{"formula": "LiAgZnSiO4", "sg": "I-4", "xc": "DFT-r2SCAN", "mass density [g/cm³]": 4.94, "E_compound − E_competing phases [meV/atom]": 27, "cohesive energy E_c [eV/atom]": 4.75}
{"formula": "W2SiB2", "sg": "Pmmn", "xc": "DFT-r2SCAN", "mass density [g/cm³]": 12.96, "E_compound − E_competing phases [meV/atom]": 146, "cohesive energy E_c [eV/atom]": 6.80, "N(E_F) [per eV per atom]": 0.33}